Simulation summary

Formula, Space group, Theory, E_f [eV atom⁻¹]
IrSF, "C2/m, no. 12", r²SCAN+rVV10, -0.9